Computed values

cubic perovskite AlNdO$_{3}$ | DFT (r2SCAN) | average QTAIM atomic volume of Nd 15.2 Å^3 | average QTAIM atomic volume of Al 3.0 Å^3 | average QTAIM atomic volume of O 11.5 Å^3